Relaxed structures from a DFT study of interstitial O near the interface of Hf0.5Zr0.5O2/SiO2 on Si(001)

They can include metastable forms and reference structures, such as a clean host or a free molecule. Learned potentials proposed many of the starting structures, and made any amorphous part.

A periodic cell (H4Hf17O131Si122Zr16), relaxed in r2SCAN:
290
Lattice="10.8885 0 0 0 10.8885 0 1.0861 -0.355 38.0228" pbc="T T T"
O 2.883 2.718 0.135
O 8.352 8.098 0.2
Si 4.053 3.853 0.284
Si 9.483 9.267 0.267
Si 1.616 1.726 0.412
Si 2.033 7.047 0.381
Si 4.141 9.378 0.415
Si 7.23 6.962 0.503
Si 7.535 1.794 0.567
Si 9.214 3.57 0.6
Si 0.274 8.148 1.541
Si 2.86 0.044 1.604
Si 5.703 2.781 1.65
Si 8.511 0.016 1.715
Si 3.056 5.457 1.721
Si 5.668 8.189 1.747
Si 8.344 5.375 1.796
Si 0.133 2.757 1.853
Si 4.308 1.367 2.969
Si 9.824 6.784 2.994
Si 1.571 9.522 2.996
Si 7.072 9.562 3.05
Si 1.597 4.145 3.071
Si 4.381 6.79 3.127
Si 9.821 1.282 3.192
Si 6.965 4.092 3.158
Si 5.667 0.016 4.382
Si 2.969 2.725 4.374
Si 8.389 2.693 4.438
Si 0.254 5.479 4.439
Si 2.953 8.176 4.382
Si 8.446 8.154 4.368
Si 5.686 5.455 4.534
Si 0.299 10.825 4.49
Si 7.026 1.346 5.781
Si 1.652 1.356 5.787
Si 4.296 4.064 5.8
Si 9.778 4.074 5.773
Si 1.615 6.829 5.78
Si 7.104 6.82 5.804
Si 4.329 9.525 5.761
Si 9.782 9.481 5.794
Si 8.411 -0.02 7.111
Si 0.26 2.711 7.131
Si 5.684 2.712 7.137
Si 2.957 5.454 7.133
Si 5.709 8.174 7.136
Si 2.998 -0.001 7.157
Si 8.44 5.431 7.162
Si 0.256 8.141 7.162
Si 9.768 1.34 8.477
Si 4.367 1.355 8.521
Si 1.613 4.093 8.491
Si 7.052 4.059 8.497
Si 4.346 6.787 8.492
Si 9.801 6.783 8.535
Si 1.621 9.508 8.499
Si 7.082 9.525 8.502
Si 11.109 -0.044 9.832
Si 3.008 2.757 9.832
Si 5.754 0.006 9.868
Si 8.401 2.685 9.856
Si 5.704 5.421 9.861
Si 11.151 5.415 9.889
Si 3.005 8.159 9.856
Si 8.427 8.154 9.871
Si 1.617 1.356 11.076
Si 9.74 4.053 11.208
Si 1.641 6.794 11.216
Si 7.059 6.786 11.214
Si 4.418 9.512 11.193
Si 7.088 1.333 11.297
Si 4.378 4.067 11.267
Si 9.759 9.51 11.269
Si 3.034 0.065 12.396
Si 11.115 2.619 12.448
Si 8.398 5.435 12.587
Si 3.026 5.476 12.588
Si 11.163 8.143 12.578
Si 5.761 8.155 12.614
Si 8.39 -0.068 12.709
Si 5.739 2.702 12.671
Si 1.59 4.015 13.708
Si 1.744 9.568 13.724
Si 4.343 1.277 13.943
Si 9.794 6.786 13.948
Si 9.855 1.274 13.958
Si 7.08 4.09 14.049
Si 4.353 6.861 14.002
Si 7.064 9.445 14.166
Si 2.687 2.496 15.063
Si 11.004 5.151 15.082
Si 0.658 0.129 15.174
Si 8.795 2.93 15.206
Si 3.355 8.672 15.156
Si 5.139 10.342 15.242
Si 5.921 5.742 15.335
Si 8.312 7.82 15.488
O 1.632 1.368 15.601
O 9.912 4.05 15.688
O 7.129 6.739 15.815
H 0.905 5.777 16.165
O 3.088 3.319 16.406
O 8.221 2.173 16.538
O 2.538 8.403 16.584
O 0.497 10.179 16.578
H 5.4 -0.128 16.651
O 5.125 5.409 16.723
O 9.009 8.11 16.96
Si 1.462 9.227 17.491
O 6.481 3.548 17.87
Si 7.879 2.742 18.015
Si 2.603 3.349 17.951
O 10.108 5.941 18.013
O 1.093 3.971 18.078
Si 5.316 4.638 18.125
Si 9.876 7.531 18.22
O 11.335 8.242 18.275
O 2.67 1.843 18.521
O 9.211 3.549 18.486
O 2.394 10.063 18.544
O 3.841 4.165 18.644
Si 10.533 4.502 18.653
O 7.493 1.551 19.009
O 5.932 5.569 19.299
Si 2.248 0.559 19.379
O 0.578 0.539 19.453
O 9.084 7.797 19.643
O 11.164 1.901 19.99
O 6.613 10.168 20.022
O 10.741 4.739 20.233
Si 7.466 0.642 20.329
O 9.041 0.339 20.643
O 2.945 0.587 20.823
Si 6.343 5.238 20.832
O 7.804 4.627 21.125
Si 10.29 1.182 21.18
Si 9.193 8.073 21.244
Hf 5.953 8.847 21.314
O 5.245 4.205 21.469
O 6.308 6.718 21.514
O 10.32 9.079 21.648
O 6.94 1.354 21.673
O 3.216 5.815 21.701
Zr 9.715 4.568 21.856
O 4.102 8.292 21.929
O 7.82 8.618 22.025
O 9.913 2.507 22.103
O 9.339 6.678 22.115
O 2.798 3.197 22.15
Si 3.842 4.412 22.214
O 1.509 7.755 22.189
O 11.126 0.428 22.343
Si 2.974 7.238 22.416
O 5.431 10.284 22.615
Hf 3.051 1.126 22.743
O 11.292 4.889 23.196
Zr 0.667 9.313 23.167
O 2.573 10.05 23.298
Zr 7.548 6.689 23.36
Hf 6.522 0.91 23.57
O 4.794 1.945 23.597
O 1.581 1.905 23.829
O 3.802 4.626 23.879
O 6.427 5.057 23.851
O 8.83 4.923 23.975
Hf 10.407 1.624 24.053
O 8.364 1.961 24.103
O 3.3 7.243 24.088
O 5.842 7.653 24.097
Hf 1.817 3.905 24.249
Zr 4.401 9.255 24.17
O 11.453 7.892 24.727
O 10.613 -0.218 24.783
Zr 10.393 6.089 24.794
O 8.687 7.508 24.839
O 6.2 10.2 24.94
Hf 5 5.966 25.028
Zr 7.472 3.655 25.071
O 3.666 0.354 25.167
O 10.945 3.155 25.331
O 1.353 5.531 25.539
O 6.495 1.734 25.575
Zr 4.472 2.236 25.788
O 2.654 3.093 25.992
O 5.543 4.072 25.973
Hf 2.121 7.364 26.078
O 3.682 8.795 26.096
O 6.673 6.309 26.363
O 3.735 6.076 26.57
O 8.595 9.786 26.581
O 9.745 6.038 26.675
Zr 6.788 -0.221 26.815
Hf 8.265 7.62 26.847
Hf 10.498 10.474 26.846
O 1.425 0.825 26.928
O 1.234 9.157 26.946
O 7.959 3.778 26.971
Zr 2.99 10.501 26.994
O 9.896 1.505 27.097
Hf 0.895 2.764 27.233
O 4.676 0.925 27.428
O 6.494 8.822 27.631
Zr 6.455 4.957 27.944
O 1.861 6.913 28.121
O 9.914 7.956 28.126
O 7.255 1.169 28.237
O 10.349 3.957 28.276
O 2.197 3.804 28.42
Hf 8.844 2.534 28.46
O 4.863 3.683 28.496
Zr 3.318 5.509 28.571
O 7.977 6.208 28.617
Hf 9.909 5.893 28.84
O 5.177 6.433 28.924
O 10.571 10.373 28.934
O 2.73 9.727 28.986
Zr 11.667 8.542 29.072
Zr 5.577 1.914 29.266
O 0.878 1.897 29.434
O 7.261 3.496 29.475
Hf 5.758 8.35 29.473
O 5.391 10.482 29.715
O 3.703 1.519 29.973
O 11.035 6.947 30.214
Hf 2.326 2.977 30.295
O 9.216 1.902 30.352
O 2.899 5.111 30.471
O 7.361 8.21 30.473
Hf 3.599 10.379 30.607
Zr 10.852 0.515 30.676
O 9.509 4.701 30.82
O 4.403 8.488 30.986
O 11.732 9.385 30.992
O 5.804 2.543 31.329
Zr 7.882 3.274 31.494
O 1.941 0.881 31.689
O 1.012 3.705 31.725
Si 10.541 4.527 32.041
Si 7.682 8.434 32.039
O 3.456 3.372 32.179
O 7.051 4.986 32.165
Hf 11.132 7.881 32.242
O 2.369 7.233 32.347
O 9.143 7.879 32.316
O 9.85 0.149 32.396
O 7.434 9.989 32.385
Si 4.802 2.613 32.612
Zr 2.482 5.195 32.567
O 7.755 1.735 32.734
O 11.191 5.831 32.725
O 3.185 9.853 32.778
O 6.477 7.634 32.875
Si 8.368 0.276 33.022
O 4.254 1.121 32.984
Hf 4.035 7.973 33.046
Si 2.733 0.493 33.078
O 4.712 5.973 33.061
O 9.737 3.608 33.151
Si 6.359 5.979 33.202
O 5.423 3.334 33.938
O 11.188 8.735 34.029
O 1.916 0.793 34.404
O 2.413 5.23 34.529
O 8.219 0.078 34.641
O 7.179 5.859 34.608
Si 9.97 3.451 34.81
O 3.392 7.651 34.91
O 11.497 2.895 35.151
O 8.778 2.521 35.344
O 9.251 7.484 35.341
O 3.473 2.567 35.417
O 9.631 4.926 35.369
Si 1.947 1.971 35.529
Si 5.1 2.821 35.468
Si 2.431 6.488 35.547
Si 10.746 8.159 35.461
O 6.184 1.594 35.627
Si 8.483 6.074 35.567
Si 7.794 1.26 35.657
O 11.812 7.004 35.846
O 5.438 3.835 36.702
O 10.805 9.251 36.694
O 1.87 1.28 36.995
O 2.878 5.907 36.998
O 7.874 6 37.072
O 8.159 0.792 37.15
H 5.88 9.589 37.227
H 10.786 3.64 37.295
O 4.148 7.884 37.964

A periodic cell (H4Hf17O131Si122Zr16), relaxed in r2SCAN:
290
Lattice="10.8885 0 0 0 10.8885 0 1.0861 -0.355 38.0228" pbc="T T T"
O 2.879 2.746 0.199
O 8.345 8.13 0.242
Si 9.491 9.281 0.228
Si 4.059 3.871 0.267
Si 2.036 7.056 0.338
Si 1.612 1.744 0.407
Si 4.142 9.404 0.405
Si 7.54 1.81 0.536
Si 7.229 6.977 0.477
Si 9.22 3.594 0.586
Si 0.277 8.159 1.53
Si 2.86 0.065 1.613
Si 5.709 2.796 1.648
Si 8.517 0.036 1.703
Si 3.055 5.479 1.716
Si 5.666 8.207 1.742
Si 8.343 5.392 1.794
Si 0.126 2.777 1.86
Si 4.307 1.391 2.967
Si 9.821 6.807 2.983
Si 1.561 9.54 2.988
Si 7.071 9.586 3.035
Si 1.594 4.17 3.063
Si 4.371 6.817 3.121
Si 9.808 1.306 3.192
Si 6.96 4.114 3.153
Si 5.666 0.04 4.386
Si 2.964 2.749 4.381
Si 0.246 5.501 4.443
Si 2.942 8.202 4.393
Si 8.44 8.177 4.37
Si 8.379 2.72 4.452
Si 5.675 5.477 4.535
Si 0.288 10.845 4.493
Si 1.638 1.379 5.788
Si 7.013 1.373 5.789
Si 4.288 4.089 5.805
Si 9.768 4.104 5.779
Si 7.091 6.844 5.802
Si 1.602 6.853 5.786
Si 9.77 9.506 5.797
Si 4.32 9.555 5.762
Si 8.396 0.005 7.129
Si 0.248 2.737 7.145
Si 2.947 5.479 7.149
Si 5.696 8.2 7.148
Si 2.985 0.026 7.174
Si 5.668 2.737 7.16
Si 8.426 5.46 7.178
Si 0.24 8.169 7.18
Si 4.345 1.383 8.544
Si 9.752 1.368 8.488
Si 1.6 4.119 8.501
Si 7.035 4.09 8.511
Si 4.331 6.818 8.503
Si 1.607 9.537 8.514
Si 7.059 9.555 8.513
Si 9.778 6.818 8.551
Si 5.724 0.022 9.902
Si 11.092 -0.01 9.862
Si 8.381 2.709 9.882
Si 2.982 2.788 9.871
Si 5.687 5.455 9.89
Si 11.14 5.45 9.904
Si 2.988 8.188 9.887
Si 8.401 8.192 9.904
Si 1.595 1.38 11.115
Si 9.731 4.087 11.205
Si 1.625 6.825 11.241
Si 7.021 6.836 11.242
Si 4.393 9.527 11.237
Si 7.062 1.353 11.313
Si 4.353 4.11 11.293
Si 9.74 9.55 11.296
Si 3.006 0.091 12.467
Si 11.082 2.655 12.499
Si 3.006 5.519 12.645
Si 8.395 5.478 12.593
Si 11.142 8.175 12.615
Si 5.712 2.727 12.692
Si 5.719 8.175 12.703
Si 8.36 -0.035 12.757
Si 1.568 4.051 13.735
Si 1.704 9.594 13.779
Si 4.327 1.314 13.992
Si 9.793 1.338 13.994
Si 7.065 4.14 13.996
Si 9.772 6.82 13.967
Si 4.287 6.904 14.11
Si 7.036 9.482 14.217
Si 2.648 2.527 15.122
Si 11.016 5.215 15.134
Si 0.574 0.164 15.246
Si 8.737 3.024 15.315
Si 3.326 8.792 15.305
Si 5.159 10.429 15.335
Si 5.892 5.695 15.407
Si 8.272 7.828 15.53
O 1.595 1.373 15.599
O 9.925 4.097 15.653
O 7.076 6.75 15.76
H 0.945 5.849 16.187
O 3.035 3.354 16.438
O 8.012 2.376 16.526
O 11.241 10.193 16.6
H 5.466 -0.027 16.724
O 2.541 8.66 16.739
O 5.213 5.218 16.767
O 8.964 8.048 16.976
Si 1.302 9.309 17.622
O 10.008 5.794 17.879
O 6.238 3.143 17.971
Si 2.549 3.352 18.007
O 1.005 3.882 18.055
Si 5.324 4.421 18.207
Si 9.834 7.373 18.207
O 11.283 8.11 18.183
O 7.775 0.733 18.266
Si 7.719 2.381 18.296
O 2.679 1.833 18.518
O 9.157 3.338 18.498
Si 10.398 4.362 18.62
O 3.762 4.21 18.679
O 1.933 10.226 18.771
O 6.07 5.403 19.253
Si 2.069 0.763 19.568
O 9.099 7.572 19.635
O 6.517 10.068 19.763
O 0.6 1.332 19.924
Si 7.584 0.523 19.968
O 7.356 2.173 20.007
O 10.669 4.755 20.155
O 9.188 0.218 20.291
Si 6.345 5.329 20.845
O 2.953 0.621 20.893
Si 10.342 1.025 21.012
Si 9.342 7.974 21.203
O 7.818 4.899 21.373
O 10.517 8.985 21.374
Hf 6.142 9.256 21.437
O 5.317 4.224 21.483
O 6.23 6.825 21.457
O 3.365 5.864 21.694
O 7.227 0.245 21.802
Zr 9.758 4.477 21.836
O 9.992 2.422 21.851
O 7.968 8.512 21.944
O 4.264 8.421 22.039
O 1.671 7.785 22.115
O 2.904 3.211 22.207
O 9.572 6.67 22.205
O 10.95 0.291 22.336
Si 3.932 4.447 22.253
Si 3.14 7.301 22.388
O 5.01 10.638 22.689
Hf 3.244 1.067 22.805
O 11.328 4.79 23.132
Zr 0.691 9.257 23.071
Zr 7.581 6.63 23.178
O 2.501 10.058 23.387
Hf 6.582 0.886 23.578
O 1.591 1.842 23.718
O 4.959 2.123 23.682
Hf 10.435 1.584 23.911
O 8.371 2.051 23.948
O 3.84 4.685 23.906
O 8.878 4.858 23.942
O 6.463 5.066 23.876
O 3.358 7.268 24.083
O 5.918 7.662 24.09
Hf 1.876 3.839 24.184
Zr 4.423 9.256 24.155
Zr 10.418 6.073 24.685
O 11.467 7.877 24.657
O 10.591 -0.192 24.774
O 8.673 7.438 24.77
O 6.324 10.181 24.819
Zr 7.526 3.661 25.036
Hf 5.07 6.021 25.022
O 3.761 0.395 25.136
O 10.991 3.094 25.273
O 1.375 5.516 25.457
O 6.623 1.691 25.639
Zr 4.572 2.284 25.797
O 2.702 3.046 25.941
O 5.611 4.088 25.999
Hf 2.13 7.35 26.008
O 3.695 8.804 26.075
O 6.679 6.334 26.408
O 3.751 6.085 26.547
O 9.781 6.038 26.604
O 8.622 9.761 26.555
Zr 6.841 -0.198 26.767
Hf 8.3 7.596 26.756
Hf 10.525 10.469 26.792
O 1.451 0.817 26.917
O 1.255 9.152 26.899
Zr 3.033 10.516 26.939
O 7.998 3.772 26.969
O 9.927 1.496 27.108
Hf 0.911 2.755 27.148
O 4.732 0.901 27.427
O 6.475 8.857 27.6
Zr 6.488 4.939 27.936
O 1.84 6.876 28.069
O 9.956 7.949 28.071
O 10.391 3.945 28.246
O 7.305 1.116 28.266
Hf 8.873 2.534 28.435
O 2.225 3.786 28.372
O 4.887 3.648 28.49
Zr 3.33 5.505 28.507
O 8.035 6.173 28.602
Hf 9.963 5.899 28.753
O 5.187 6.425 28.917
O 2.778 9.7 28.924
O 10.602 10.359 28.921
Zr 11.7 8.541 29.01
Zr 5.604 1.865 29.252
O 0.905 1.886 29.45
Hf 5.765 8.356 29.422
O 7.276 3.463 29.475
O 5.39 10.479 29.75
O 3.715 1.501 29.972
Hf 2.358 2.979 30.246
O 11.045 6.964 30.191
O 9.242 1.89 30.352
O 2.89 5.125 30.435
O 7.37 8.227 30.438
Zr 10.877 0.507 30.641
Hf 3.573 10.358 30.576
O 9.536 4.665 30.818
O 4.405 8.472 30.969
O 0.938 9.38 30.956
O 5.846 2.498 31.339
Zr 7.917 3.251 31.458
O 1.972 0.866 31.705
O 1.056 3.696 31.72
Si 10.58 4.512 32.022
Si 7.705 8.443 31.996
O 3.505 3.388 32.142
O 7.089 4.965 32.166
Hf 11.158 7.875 32.164
O 2.39 7.236 32.339
O 9.167 7.896 32.289
O 9.887 0.117 32.389
O 7.453 9.99 32.383
Zr 2.51 5.198 32.508
Si 4.831 2.615 32.597
O 11.219 5.83 32.696
O 7.814 1.742 32.765
O 6.512 7.628 32.846
O 3.243 9.858 32.8
Si 8.408 0.268 33.004
O 4.744 5.971 33.044
Hf 4.071 7.974 32.994
Si 2.767 0.49 33.082
O 4.268 1.158 33.059
O 9.797 3.604 33.166
Si 6.388 5.978 33.169
O 5.438 3.353 33.935
O 11.223 8.713 33.997
O 1.944 0.788 34.418
O 2.431 5.219 34.504
O 8.257 0.069 34.64
O 7.2 5.868 34.598
Si 10.005 3.455 34.802
O 3.434 7.649 34.9
O 11.524 2.901 35.193
O 8.825 2.522 35.376
Si 5.123 2.824 35.443
O 9.652 4.92 35.392
O 9.283 7.481 35.356
Si 10.786 8.147 35.417
Si 1.971 1.972 35.52
O 3.499 2.566 35.469
Si 8.504 6.074 35.538
Si 2.465 6.486 35.494
Si 7.825 1.264 35.624
O 6.215 1.61 35.633
O 11.854 7.013 35.862
O 5.452 3.832 36.706
O 10.819 9.247 36.673
O 1.88 1.286 37.007
O 2.909 5.907 36.975
O 8.162 0.794 37.144
O 7.887 6.013 37.06
H 5.881 9.624 37.225
H 10.824 3.689 37.305
O 4.144 7.912 37.98

A periodic cell (H4Hf17O131Si122Zr16, charge -2), relaxed in r2SCAN:
290
Lattice="10.8885 0 0 0 10.8885 0 1.0861 -0.355 38.0228" pbc="T T T"
O 2.908 2.718 0.19
O 8.37 8.104 0.243
Si 4.078 3.857 0.291
Si 9.51 9.265 0.258
Si 1.638 1.725 0.426
Si 2.053 7.039 0.363
Si 4.165 9.377 0.418
Si 7.249 6.961 0.507
Si 7.557 1.793 0.562
Si 9.239 3.569 0.606
Si 0.299 8.143 1.534
Si 2.885 0.041 1.611
Si 8.539 0.017 1.711
Si 5.731 2.783 1.654
Si 3.077 5.46 1.723
Si 8.366 5.372 1.801
Si 5.689 8.188 1.754
Si 0.153 2.755 1.866
Si 4.335 1.366 2.97
Si 9.849 6.783 2.991
Si 1.592 9.515 2.995
Si 7.097 9.565 3.047
Si 1.621 4.146 3.073
Si 4.398 6.791 3.131
Si 9.84 1.28 3.198
Si 6.989 4.09 3.164
Si 5.692 0.016 4.382
Si 2.992 2.723 4.373
Si 8.41 2.69 4.444
Si 0.276 5.477 4.439
Si 2.973 8.176 4.387
Si 8.469 8.152 4.364
Si 5.706 5.455 4.535
Si 0.32 10.82 4.489
Si 7.046 1.343 5.784
Si 1.674 1.353 5.784
Si 4.317 4.062 5.801
Si 9.801 4.073 5.773
Si 1.635 6.826 5.782
Si 7.126 6.82 5.801
Si 4.353 9.526 5.761
Si 9.804 9.477 5.793
Si 8.431 -0.026 7.111
Si 0.283 2.707 7.129
Si 5.704 2.71 7.138
Si 2.977 5.451 7.134
Si 5.731 8.173 7.135
Si 3.02 -0.002 7.156
Si 8.461 5.429 7.159
Si 0.275 8.136 7.162
Si 9.79 1.333 8.473
Si 4.385 1.356 8.523
Si 1.632 4.09 8.491
Si 7.073 4.057 8.495
Si 4.369 6.785 8.488
Si 9.818 6.779 8.535
Si 1.646 9.501 8.494
Si 7.102 9.523 8.504
Si 11.134 -0.052 9.823
Si 8.422 2.678 9.849
Si 3.028 2.761 9.836
Si 5.768 0.002 9.867
Si 5.725 5.421 9.858
Si 11.167 5.412 9.888
Si 8.444 8.147 9.874
Si 3.027 8.153 9.854
Si 1.638 1.349 11.066
Si 9.757 4.046 11.202
Si 1.665 6.786 11.213
Si 7.073 6.781 11.222
Si 4.436 9.506 11.195
Si 7.104 1.333 11.288
Si 4.398 4.08 11.27
Si 9.791 9.499 11.26
Si 3.05 0.06 12.393
Si 11.138 2.612 12.434
Si 8.409 5.418 12.586
Si 3.047 5.485 12.605
Si 5.769 8.15 12.625
Si 11.193 8.133 12.577
Si 8.414 -0.077 12.681
Si 5.759 2.711 12.662
Si 1.62 3.993 13.699
Si 1.759 9.572 13.73
Si 4.365 1.284 13.924
Si 9.859 1.276 13.926
Si 9.824 6.757 13.928
Si 4.343 6.892 14.042
Si 7.079 4.095 14.061
Si 7.109 9.439 14.144
Si 2.707 2.476 15.076
Si 11.036 5.122 15.071
Si 0.637 0.13 15.155
Si 8.796 2.91 15.196
Si 3.405 8.774 15.192
Si 5.216 10.384 15.216
Si 5.905 5.748 15.357
Si 8.344 7.794 15.456
O 1.64 1.345 15.575
O 9.951 4 15.636
O 7.139 6.74 15.758
H 1 5.747 16.102
O 3.125 3.272 16.417
O 8.228 2.139 16.511
O 11.295 10.18 16.538
H 5.476 -0.078 16.619
O 2.675 8.71 16.669
O 5.122 5.467 16.752
O 9.059 8.04 16.905
Si 1.409 9.316 17.517
O 6.565 3.65 17.764
O 10.142 5.773 17.756
Si 7.867 2.71 18
Si 2.646 3.316 17.978
O 0.55 8.063 18.041
O 1.124 3.913 18.066
Si 9.988 7.355 18.08
Si 5.368 4.672 18.152
O 9.252 3.422 18.495
O 2.649 1.83 18.565
O 3.898 4.141 18.63
Si 10.546 4.435 18.609
O 1.97 10.216 18.717
O 7.325 1.556 18.945
O 5.989 5.582 19.323
O 9.358 7.473 19.544
Si 2 0.728 19.561
O 11.351 1.183 19.852
O 10.709 4.811 20.148
O 6.492 10.258 20.163
Si 7.354 0.739 20.361
O 8.949 0.419 20.501
O 2.827 0.626 20.912
Si 6.266 5.373 20.916
Si 10.293 1.062 21.065
Si 9.443 7.86 21.124
O 7.801 4.998 21.332
O 10.419 9.054 21.395
O 5.262 4.203 21.456
O 6.845 1.609 21.608
O 7.914 8.075 21.562
O 3.281 5.873 21.727
O 5.973 6.747 21.678
Hf 6.139 9.078 21.694
O 10.037 2.502 21.832
Zr 9.793 4.531 21.865
O 4.155 8.454 22.11
O 2.863 3.229 22.21
O 9.725 6.661 22.247
O 1.585 7.777 22.181
Si 3.891 4.459 22.26
O 10.896 0.328 22.374
Si 3.066 7.306 22.45
O 4.933 -0.203 22.725
Hf 3.205 1.078 22.815
O 7.366 10.09 22.882
Zr 11.5 9.277 23.115
O 11.341 4.776 23.161
Zr 7.608 6.616 23.187
O 2.408 10.078 23.394
Hf 6.618 0.882 23.498
O 1.567 1.879 23.753
O 4.822 2.118 23.754
O 3.839 4.706 23.912
O 8.878 4.872 23.912
O 6.466 5.07 23.908
Hf 10.434 1.604 23.981
O 8.435 2.08 23.994
O 3.314 7.273 24.14
O 5.912 7.706 24.091
Hf 1.891 3.846 24.233
Zr 4.313 9.324 24.223
Zr 10.423 6.078 24.701
O 11.437 7.896 24.715
O 10.626 -0.176 24.824
O 8.667 7.437 24.761
Hf 5.063 6.058 25.026
Zr 7.515 3.648 25.059
O 5.954 10.24 25.105
O 3.548 0.416 25.188
O 10.981 3.134 25.324
O 1.367 5.53 25.487
O 6.635 1.72 25.593
Zr 4.558 2.27 25.762
O 2.689 3.067 25.991
O 5.592 4.096 26.034
Hf 2.1 7.369 26.061
O 3.627 8.815 26.15
O 6.658 6.364 26.417
O 8.595 9.777 26.514
O 3.746 6.103 26.578
O 9.766 6.057 26.616
Zr 6.789 -0.192 26.808
Hf 8.277 7.63 26.759
Hf 10.481 10.481 26.834
O 1.401 0.84 27.021
O 7.988 3.799 26.989
O 1.212 9.174 26.96
Zr 2.996 10.554 26.988
O 9.886 1.515 27.128
Hf 0.894 2.778 27.184
O 4.724 0.92 27.44
O 6.545 8.836 27.673
Zr 6.464 4.962 27.936
O 1.807 6.881 28.113
O 9.924 7.979 28.084
O 7.265 1.178 28.298
O 10.37 3.969 28.279
O 2.201 3.803 28.416
Hf 8.846 2.557 28.459
O 4.858 3.697 28.544
Zr 3.318 5.517 28.53
O 8.013 6.193 28.611
Hf 9.938 5.924 28.756
O 5.17 6.442 28.946
Zr 11.665 8.565 29.05
O 2.725 9.706 28.997
O 10.55 10.379 28.968
Zr 5.577 1.913 29.256
O 0.873 1.913 29.508
O 7.256 3.507 29.5
Hf 5.781 8.349 29.462
O 5.379 10.465 29.745
O 3.699 1.505 29.99
O 10.998 6.982 30.219
Hf 2.346 2.987 30.278
O 9.206 1.904 30.381
O 2.882 5.137 30.47
O 7.371 8.202 30.5
Hf 3.584 10.361 30.605
Zr 10.85 0.524 30.679
O 9.516 4.669 30.857
O 4.413 8.477 31.013
O 11.763 9.392 31.003
O 5.825 2.517 31.355
Zr 7.896 3.268 31.476
O 1.962 0.867 31.732
O 1.044 3.703 31.753
Si 10.563 4.513 32.054
Si 7.689 8.449 32.054
O 3.488 3.391 32.178
O 7.076 4.985 32.196
Hf 11.134 7.877 32.201
O 9.863 0.15 32.431
O 2.373 7.244 32.364
O 9.148 7.907 32.366
O 7.434 10.005 32.406
Zr 2.493 5.204 32.531
Si 4.82 2.621 32.621
O 11.202 5.832 32.726
O 7.778 1.758 32.793
O 3.233 9.86 32.83
O 6.495 7.644 32.91
Si 8.38 0.288 33.031
Hf 4.055 7.976 33.026
Si 2.759 0.493 33.103
O 4.265 1.156 33.071
O 4.733 5.975 33.077
O 9.79 3.598 33.198
Si 6.376 5.986 33.209
O 5.434 3.352 33.959
O 11.222 8.715 34.031
O 1.942 0.789 34.442
O 2.422 5.219 34.527
O 7.195 5.864 34.631
O 8.232 0.073 34.662
Si 10 3.45 34.833
O 3.419 7.649 34.93
O 11.52 2.895 35.217
O 8.818 2.518 35.402
O 9.65 4.918 35.417
O 9.279 7.477 35.379
Si 10.783 8.144 35.45
Si 1.971 1.97 35.548
O 3.494 2.573 35.481
Si 5.119 2.83 35.47
Si 2.457 6.479 35.526
Si 8.502 6.071 35.572
Si 7.815 1.263 35.659
O 6.207 1.61 35.661
O 11.844 7.002 35.887
O 5.457 3.839 36.723
O 10.825 9.245 36.697
O 1.893 1.273 37.025
O 2.908 5.894 36.995
O 7.888 6.003 37.088
O 8.165 0.781 37.166
H 5.908 9.591 37.236
H 10.835 3.659 37.319
O 4.172 7.883 37.982
